cesium hexabromoselenate(IV) (Fm-3m) by HSE06+BSE → E_b (lowest direct exciton) 1.021 eV, E_opt (first bright exciton) 1.901 eV
magnesium dicarbide (P4_2/mnm) by evGW+BSE → E_b (lowest direct exciton) 0.478 eV, n at 589 nm including e–h interaction 1.962